DFT results

formula	system	functional	remark	result
InGaZnO4 in the amorphous state	Ga atom (bonded to 4 O at 1.82 to 1.91 Å), defect-free, melt-quenched sample 2	r²SCAN with semicore states	such values missed their lab check; a learned potential made the glass; the sign means little, as η is near 1	⁷¹Ga C_Q 9.9 MHz
Ga2O3 in the amorphous state	Ga atom (bonded to 5 O; 3.21 Å from the defect) at interstitial H (charge -1; as a hydroxyl; nearest metals Ga at 2.4 Å, Ga at 2.5 Å, Ga at 2.5 Å, Ga at 2.6 Å and Ga at 2.9 Å)	r2SCAN	such values missed their lab check; a learned potential made the glass; metals trap two of the electrons, and in HSE06 such forms are almost never as stable as charge +1	⁷¹Ga C_Q -7.6 MHz; electric field gradient asymmetry parameter 0.80
amorphous indium gallium zinc oxide with an atomic ratio of In:Ga:Zn = 1:3:2	Ga atom (bonded to 4 O at 1.79 to 1.89 Å), defect-free, melt-quenched sample 2	LAK on r²SCAN geometries	such values missed their lab check; a learned potential made the glass	⁷¹Ga C_Q -17.0 MHz